Task: estimate the PBE+D3(BJ) result for TaPtS4 (P2/m, monoclinic).
Answer: Ta-site bond length averaged over the 6 nearest neighbours 2.466 angstrom